SrPb3O4 in Pm-3m, no. 221; SevenNet-0 (machine-learned potential) (remark: doubtful: the cell and its end members may not have kept one structure); energy of mixing from SrO and PbO in the Fm-3m structure -5.412 meV/atom
Sr3PbO4 in Pm-3m, no. 221; SCAN (remark: doubtful: the cell and its end members may not have kept one structure); energy of mixing from SrO and PbO in the Fm-3m structure -38.64 meV/atom